{"compound": "TiNb3Co8", "space_group": "P3m1", "system": "neutral vacancy on the niobium sublattice (V(Nb)) (next to 12 Co and 4 Nb), 36-atom supercell", "method": "DFT (PBEsol)", "density of electronic states g(E) within roughly 0.4 eV on either side of the Fermi level [states/eV per atom]": 1.405, "spin polarization P close to the Fermi level [%]": -9.14, "total spin magnetic moment of the cell [μB]": 10.97, "largest atomic spin magnetic moment [μB]": 0.717}
{"compound": "ScHf2ZrN4", "space_group": "P2/m", "method": "SG4", "density of electronic states g(E) within roughly 0.4 eV on either side of the Fermi level [states/eV per atom]": 0.288}